B20 RuGe in P213
functional: DFT-PBEsol
density: 10.24 g cm⁻³
E_compound − E_competing phases: 11 meV atom⁻¹

SrCa(CO3)2 in Pmc21, no. 26
functional: r2SCAN+rVV10
density: 3.47 g cm⁻³
E_compound − E_competing phases: 7 meV atom⁻¹
E_coh: 6.16 eV/atom

2H-SrNiO3
functional: r2SCAN+U
density: 5.44 g cm⁻³
E_compound − E_competing phases: 17 meV atom⁻¹

CsCu5S3 in Pmma, no. 51
functional: DFT (r2SCAN)
density: 5.39 g cm⁻³
E_compound − E_competing phases: 11 meV atom⁻¹
E_coh: 3.70 eV/atom

AgCr2S4 in Fd-3m, no. 227
functional: DFT (r2SCAN)
density: 4.33 g cm⁻³
E_compound − E_competing phases: 5 meV atom⁻¹
E_coh: 3.89 eV/atom
density of states at the Fermi level: 0.37 per eV per atom

stannite-type Cu2CdSiTe4
functional: DFT (r2SCAN)
density: 5.77 g cm⁻³
E_compound − E_competing phases: 10 meV atom⁻¹
E_coh: 3.06 eV/atom
measured: density 5.8811 g/cm³ (tetragonal, calculated from X-ray cell)

Ti2CAs in P63/mmc, no. 194
functional: DFT (r2SCAN)
density: 5.72 g cm⁻³
E_compound − E_competing phases: 14 meV atom⁻¹
E_coh: 5.97 eV/atom
density of states at the Fermi level: 0.64 per eV per atom

ScCo3GeC in P6/mmm, no. 191
functional: DFT (r2SCAN)
density: 7.39 g cm⁻³
E_compound − E_competing phases: 51 meV atom⁻¹
E_coh: 5.24 eV/atom
density of states at the Fermi level: 0.25 per eV per atom

NaNb6Se8 in P-3, no. 147
functional: DFT (r2SCAN)
density: 6.53 g cm⁻³
E_compound − E_competing phases: 11 meV atom⁻¹
E_coh: 5.03 eV/atom
density of states at the Fermi level: 0.16 per eV per atom

Nb4BeC2 in Cmcm
functional: DFT (r2SCAN)
density: 7.32 g cm⁻³
E_compound − E_competing phases: -3 meV atom⁻¹
E_coh: 6.94 eV/atom
density of states at the Fermi level: 0.35 per eV per atom

Ge2Te3 in P-31m
functional: r2SCAN+rVV10
density: 5.95 g cm⁻³
E_compound − E_competing phases: 19 meV atom⁻¹
E_coh: 3.16 eV/atom
density of states at the Fermi level: 0.39 per eV per atom

D019 Ti3In
functional: DFT (r2SCAN)
density: 5.97 g cm⁻³
E_compound − E_competing phases: 20 meV atom⁻¹
E_coh: 4.29 eV/atom
density of states at the Fermi level: 0.68 per eV per atom

Fe2Rh5Ge in Pbam
functional: DFT (r2SCAN)
density: 10.66 g cm⁻³
E_compound − E_competing phases: -2 meV atom⁻¹
E_coh: 5.35 eV/atom
density of states at the Fermi level: 0.41 per eV per atom

MnCo in Pm-3m, no. 221
functional: DFT (r2SCAN)
density: 8.25 g cm⁻³
E_compound − E_competing phases: 71 meV atom⁻¹
E_coh: 4.10 eV/atom
density of states at the Fermi level: 0.74 per eV per atom

ordered Hf0.5Ti0.5C in R-3m, no. 166
functional: DFT (r2SCAN)
density: 9.16 g cm⁻³
E_compound − E_competing phases: 47 meV atom⁻¹
E_coh: 7.57 eV/atom
density of states at the Fermi level: 0.13 per eV per atom

AlSiCN in Pmn21, no. 31
functional: DFT (r2SCAN)
density: 3.24 g cm⁻³
E_compound − E_competing phases: 53 meV atom⁻¹
E_coh: 6.08 eV/atom

ordered W0.75Mo0.25 in Fm-3m, no. 225
functional: DFT (r2SCAN)
density: 16.97 g cm⁻³
E_compound − E_competing phases: 2 meV atom⁻¹
E_coh: 7.39 eV/atom
density of states at the Fermi level: 0.45 per eV per atom

Nb6PdPt in Pm-3, no. 200
functional: DFT-PBEsol
density: 10.55 g cm⁻³
E_compound − E_competing phases: 16 meV atom⁻¹
density of states at the Fermi level: 1.10 per eV per atom

Tl2BiSbTe4 in P2/m, no. 10
functional: r2SCAN+rVV10
density: 7.63 g cm⁻³
E_compound − E_competing phases: 2 meV atom⁻¹
E_coh: 2.80 eV/atom

Li3SrPd in P21/m, no. 11
functional: DFT (r2SCAN)
density: 3.06 g cm⁻³
E_compound − E_competing phases: 27 meV atom⁻¹
E_coh: 2.35 eV/atom
density of states at the Fermi level: 0.39 per eV per atom

Ti3SiC2 MAX phase, spin-unpolarized
functional: DFT (r2SCAN)
density: 4.51 g cm⁻³
E_coh: 6.59 eV/atom
density of states at the Fermi level: 0.355 per eV per atom
measured: Ti3SiC2 (P63/mmc): density 4.51 g/cm³

Lu2Co2I in P63/mmc, no. 194
functional: DFT (r2SCAN)
density: 8.86 g cm⁻³
E_compound − E_competing phases: 31 meV atom⁻¹
E_coh: 4.42 eV/atom
density of states at the Fermi level: 0.34 per eV per atom

Sc6Fe2In in Immm, no. 71
functional: DFT (r2SCAN)
density: 4.36 g cm⁻³
E_compound − E_competing phases: 56 meV atom⁻¹
E_coh: 4.16 eV/atom
density of states at the Fermi level: 0.82 per eV per atom

V5GaC2 in Amm2, no. 38
functional: DFT (r2SCAN)
density: 6.13 g cm⁻³
E_compound − E_competing phases: 90 meV atom⁻¹
E_coh: 5.62 eV/atom
density of states at the Fermi level: 0.61 per eV per atom